Calculated properties

RhAl (space group Pm-3m), Ru diffusion by exchange with a vacancy, initial configuration Ru on Al site plus V(Al), ground-state pair has Ru shifted to the Rh site by optB86b-vdW on r2SCAN geometries (remark: not checked against measurements; the host rearranges differently round the pair and the lone vacancy) -> solute-vacancy binding energy (positive if they attract) 0.45 eV
TaN (space group P-62m), Hf diffusion by exchange with a vacancy, substituting for Ta, as a complex with a vacant Ta site by RPBE on r2SCAN geometries (remark: not checked against measurements; may not be converged with the cell's size) -> solute-vacancy binding energy (positive if they attract) -0.17 eV